Computed values

Zr3RuRh2 (space group P4/mmm) was studied in HLE17, where its DOS within ~0.4 eV of E$_F$ equals 0.886 states/eV per atom.

Within rVV10, Ga substituting for Ti in TiS3 (space group P21/m) (1 in 8) (remark: doubtful) is found to have a cell spin magnetic moment of 0.340 Bohr magnetons and a largest on-site spin moment of 0.042 Bohr magnetons.

Within hybrid DFT (HSE06), rhombohedral calcium tantalum carbide (Ca$_2$Ta$_{25}$C$_{27}$) (space group #166) (widely separated impurity pair) is found to have a DOS within ~0.4 eV of E$_F$ of 0.246 states/eV per atom.

Within OFR2, β-MoB$_2$ (space group #166) is found to have a DOS within ~0.4 eV of E$_F$ of 0.298 states/eV per atom.

Within DFT (r2SCAN), a neutral Zr vacancy in CrZrCN (space group R3m) (28-atom cell, from the pure elements) (remark: not the ground state) is found to have a defect formation enthalpy ΔH$_f$ of 6.66 eV.

Within BEEF-vdW, aluminum at the indium position (site 1 of 3) in monoclinic indium gallium phosphide (In$_3$Ga$_2$P$_5$) (space group #8) (1 out of 9) is found to have a ΔE$_{sub}$ of -0.88 eV.

Zn substituting for Ti in ZrTiSe4 (space group P2/m) (1 in 4) was studied in DFT (r2SCAN), where its DOS within ~0.4 eV of E$_F$ equals 0.353 states/eV per atom.

monoclinic Fe$_4$Nb$_2$Zr$_2$AsP$_3$ (space group #6) was studied in DFT (PBEsol), where its V/N equals 13.3 Å3/atom.

The (100) surface of tetragonal V$_8$Mo intermetallic (space group #139) (t$_{film}$ = 17.9 Å) was studied in DFT (PBEsol), where its DOS within ~0.2 eV of E$_F$ equals 1.308 states/eV per atom.

The (100) surface of tetragonal BaAu$_2$Ga$_2$ intermetallic (space group #139) (t$_{film}$ = 9.1 Å) was studied in DFT (r2SCAN), where its DOS within ~0.2 eV of E$_F$ equals 0.647 states/eV per atom.

Within DFT (r2SCAN), cubic TaPtAl intermetallic (space group #216) is found to have an electron effective mass of 0.18 m₀.

Within DFT (LDA), chlorine at the sulfur position (site 1 of 2) in trigonal PtSnS$_2$Te$_2$ (space group #156) (1 out of 8) is found to have a DOS within ~0.4 eV of E$_F$ of 0.397 states/eV per atom.

A neutral gold-on-silver antisite defect in hexagonal Au$_3$Ag$_2$Bi$_3$ intermetallic (space group #193) (pure-element reservoirs, 32-atom supercell) was studied in hybrid DFT (HSE06) (remark: doubtful: it includes the strain energy of another functional's geometry), where its defect formation enthalpy ΔH$_f$ equals 0.10 eV.

monoclinic GaIn$_7$Te$_4$Se$_4$ (space group #6) was studied in HSE06+D3(BJ), where its enthalpy of formation equals -0.46 eV per atom.

Within DFT (r2SCAN), cadmium at the gallium position (next to 2 Ga and 1 Zn) in monoclinic Y$_3$Zn$_2$Ga$_4$ intermetallic (space group #12) (1 out of 12) is found to have a DOS within ~0.4 eV of E$_F$ of 0.457 states/eV per atom.

Within hybrid DFT (HSE06), the (010) surface of orthorhombic cesium selenide (Cs$_2$Se) (space group #43) (t$_{film}$ = 9.6 Å) is found to have a calculated direct band gap of 2.535 eV.

A neutral B interstitial in HfZr4TiSi4 (space group P4/m) (30-atom cell, from the pure elements) was studied in SCAN+rVV10 (remark: doubtful: it includes the strain energy of another functional's geometry), where its defect formation enthalpy ΔH$_f$ equals -0.82 eV.

Within DFT (r2SCAN), a substitutional aluminum dopant in hcp Ru (space group #194) (1 out of 36) is found to have a unit-cell edge length a of 2.703 Å, a cell length c of 4.273 Å, a mean distance between the dopant and its 12 nearest neighbours of 2.701 Å and a lattice volume change on a per-atom basis of 0.176 %.

The (010) surface of monoclinic strontium tin sulfide (SrSnS$_2$) (space group #11) (t$_{film}$ = 10.4 Å) was studied in HISS, where its calculated bandgap energy equals 1.17 eV.

Within AM05, Fe3Co2NiGe3 (space group Amm2) is found to have a DOS within ~0.4 eV of E$_F$ of 0.995 states/eV per atom, an electron spin polarization in an energy window around E$_F$ of -68.31 % and a largest on-site spin moment of 2.411 Bohr magnetons.

A neutral missing manganese atom in cubic manganese cobalt selenide (MnCo$_3$Se$_4$) (space group #215) (pure-element reservoirs, 32-atom supercell) was studied in DFT (r2SCAN), where its defect formation enthalpy ΔH$_f$ equals 1.05 eV.

orthorhombic yttrium niobium oxide (Y$_3$NbO$_7$) (space group #20) was studied in MACE-MPA-0+D3(BJ) (machine-learned potential), where its V/N equals 13.5 Å3/atom.

Within DFT (r2SCAN), the (100) surface of Cu8Ge (space group I4/mmm) (15.3 Å film) is found to have a DOS within ~0.2 eV of E$_F$ of 0.269 states/eV per atom.

Within hybrid DFT (HSE06), a neutral gold-on-palladium antisite defect (4-fold site) in tetragonal lanthanum palladium gold arsenide (La$_2$Pd$_3$AuAs$_4$) (space group #115) (pure-element reservoirs, 30-atom supercell) (remark: doubtful: it includes the strain energy of another functional's geometry) is found to have a defect formation enthalpy ΔH$_f$ of 1.04 eV.

Within rev-vdW-DF2, a neutral antimony-on-indium antisite defect (next to 1 As and 3 N) in rhombohedral In$_4$NAs$_2$Sb (space group #160) (32 atoms/cell) is found to have a DOS within ~0.4 eV of E$_F$ of 0.162 states/eV per atom.

Within r2SCAN+rVV10, silver at the iron position in rhombohedral lithium lanthanum iron oxide (LiLa$_2$FeO$_6$) (space group #148) (1 out of 4) (remark: not the ground state) is found to have a cell spin magnetic moment of 9 Bohr magnetons and a largest on-site spin moment of 2.454 Bohr magnetons.

tetragonal RhPd$_3$ intermetallic (space group #139) was studied in hybrid DFT (HSE06), where its net magnetization equals 0.71 μB per atom.

The (11-20) surface of BaV2F6 (space group P-31m) (11.0 Å film) was studied in HISS (remark: not the ground state), where its calculated bandgap energy equals 3.74 eV.

Within SOGGA, the (001) surface of Y2ZnSn (space group P21/m) (7.9 Å film) is found to have a DOS within ~0.2 eV of E$_F$ of 1.283 states/eV per atom.

The (11$\bar{2}$0) surface of rhombohedral Ca$_2$AsI (space group #166) (t$_{film}$ = 6.5 Å) was studied in AM05, where its VBM depth below vacuum equals 3.27 eV.

orthorhombic Ni$_5$Ru$_3$ intermetallic (space group #38) was studied in vdW-DF3-opt1, where its V/N equals 11.6 Å3/atom.

Within MACE-MPA-0 (machine-learned potential), indium at the magnesium position in orthorhombic Mg$_2$LaPt intermetallic (space group #63) (1 out of 12) is found to have a ΔE$_{sub}$ of -0.27 eV.